CaMgAgGa in F-43m by HSE06 → density of states within about 0.2 eV of the Fermi level 0.389 states/eV per atom, mean Fermi velocity 8.586 10⁵ m/s
Sc6SiGeC2 in Fm-3m, (001)-plane biaxial strain: +0.8% by WC → density of states within about 0.2 eV of the Fermi level 0.483 states/eV per atom